First-principles data

ScCuAuGa (space group F-43m) | r2SCAN | permittivity at 633 nm (ε1): -14 | permittivity at 633 nm (ε2): 25